the reaction (CH3)3CNH2* → CH3C(CH2)(CH3)NH2* + H* on Ru(0001) precovered with 1.9 (Cp) per nm², 1.59 nm² cell | optB88-vdW//rev-vdW-DF2 (remark: the same calculation in rev-vdW-DF2 missed its lab check on clean surfaces' barriers; the clean surface's cell may differ in width) | transition-state destabilization relative to the clean surface, both energies referenced to the gas (positive = less stable): 0.41 eV